| compound | system | functional | remark | adsorption energy before reaction (negative if bound) [eV] | reaction energy (from the separated reactants to the separated products) [eV] | reaction energy (from the separated reactants to the separated products, at the best site found) [eV] | reaction energy (from the separated reactants to the adsorbed products, before desorption) [eV] | desorption energy of the gaseous product [eV] |
|---|---|---|---|---|---|---|---|---|
| α-cristobalite SiO₂(101) surface with a single-silanol density of 4.9 nm⁻² | reaction O-Ru(C5H5)* + N2H4 → O-Ru(NHNH2)* + CpH (co-reactant's ligand exchange; following O-H* + RuCp2 → O-Ru(C5H5)* + CpH; the grafted Ru is bonded to one O and one OH of the surface), slab model with a 1.63 nm² lateral cell | r2SCAN+rVV10 | not checked against measurements | -1.60 | 2.41 | 1.66 | -0.44 | 2.85 |